an N vacancy near the interface of Al2SiO5 on GaN(0001), 3.5 Å into the GaN from interface 2, the N face, (000-1), of GaN against Al2SiO5, at a site bonded to 4 Ga
functional: r²SCAN
remark: one site in one model; one charge is only metastable; the same calculation in HSE06 missed its lab check
(+1/0) charge transition level above the VBM of GaN: 2.60 eV
(+1/-1) charge transition level above the VBM of GaN: 2.56 eV
(0/-1) charge transition level above the VBM of GaN: 2.52 eV

N vacancy with added H and F near the interface of Si3N4 on the polar faces of GaN, depth 1.2 Å in a-Si₃N₄ from interface 1 with the Ga face (0001) of GaN
functional: TASK
remark: one site in one model; the glass itself may hold the carrier; the same calculation in HSE06 missed its lab check
(+3/+1) charge transition level above the VBM of GaN: 0.94 eV

F on N's site with added H near the interface of SiO2 on the polar faces of GaN, Ga-face GaN(0001)/SiO₂, interface no. 1, 3.2 Å on the GaN side
functional: r²SCAN
remark: one site in one model; a metastable level in HSE06; an unsure charge correction; its depth differs with its charge; the same calculation in HSE06 missed its lab check
(+3/+2) charge transition level above the VBM of GaN: 2.18 eV

V_O near the Al₂O₃/GaN(0001) interface, depth 1.1 Å in a-Al₂O₃ from interface 2 with the N face (0001̄) of GaN
functional: r²SCAN
remark: one site in one model; one charge is only metastable; the defect moves or rebonds away from this site; the same calculation in HSE06 missed its lab check
(-1/-2) charge transition level above the VBM of GaN: 3.43 eV

V_N near the HfO₂/GaN(0001) interface, Ga-face GaN(0001)/HfO₂, interface no. 1, 1.5 Å on the GaN side
functional: HISS
remark: one site in one model; a metastable level in HSE06; the defect moves or rebonds away from this site; includes a wider rearrangement of the stack; the same calculation in HSE06 missed its lab check
(+3/+2) charge transition level above the VBM of GaN: 2.11 eV
(+2/+1) charge transition level above the VBM of GaN: 1.84 eV